Computed values

With r²SCAN+rVV10, we obtain for amorphous La$_{0.47}$Ti$_{0.29}$Al$_{0.14}$Si$_{0.1}$O$_{1.69}$ (remark: a learned potential made the glass) a density of 5.019 g/cm³, a Young's modulus of 92.7 GPa, a mean coordination of the cations of 6.07, a mean bond length of 2.240 Å and a formation energy of -3.53 eV/atom.
Calculations on amorphous silicon aluminum boron oxynitride (Al/(Si+Al+B) = 0.27, B/(Si+Al+B) = 0.14, N/(N+O) = 0.05) with r²SCAN with HSE06's shift (remark: a learned potential made the glass) yield a theoretical Tauc gap of 6.68 eV and a refractive index at 633 nm of 1.522.
With r²SCAN with HSE06's shift, we obtain for amorphous Hf$_{0.75}$Ta$_{0.25}$O$_{2.12}$ (remark: a learned potential made the glass) a theoretical Tauc gap of 5.03 eV and a refractive index at 633 nm of 2.110.
Calculations on amorphous Co$_{0.39}$Fe$_{0.29}$Nb$_{0.19}$Y$_{0.13}$ with DFT-r2SCAN (remark: a learned potential made the glass) yield a density of 7.613 g/cm³, a mean coordination of 12.3, a mean bond length of 2.765 Å and a formation energy of 0.0991 eV/atom.
With r²SCAN+rVV10, we obtain for amorphous C58H31Si11 at 2.476 g/cm³ (remark: a learned potential made the glass) a Young's modulus of 241 GPa, a mean coordination of 3.70, a mean bond length of 1.653 Å, a formation energy of 0.306 eV/atom and a pressure of 15 GPa.
With r²SCAN with HSE06's shift, we obtain for amorphous Ge$_{0.32}$Te$_{0.52}$S$_{0.16}$ (remark: a learned potential made the glass; this method failed a lab check: Tauc gap, between like materials) a theoretical Tauc gap of 0.713 eV.
With r²SCAN+rVV10, we obtain for amorphous Ge25Sb20In16Se39 (remark: a learned potential made the glass) a density of 5.463 g/cm³, a Young's modulus of 33.4 GPa, a mean coordination of 3.26, a mean bond length of 2.657 Å and a formation energy of -0.183 eV/atom.
Calculations on amorphous W70Si19Ti11 with DFT-r2SCAN (remark: a learned potential made the glass) yield a density of 14.77 g/cm³, a mean coordination of 12.5, a mean bond length of 2.830 Å and a formation energy of 0.122 eV/atom.